Computed values

Pd4SnPbGe2 (space group Pm), 1 + 1 superlattice; PBE (remark: doubtful: it includes the strain energy of another functional's geometry); heat of formation -0.41 eV per atom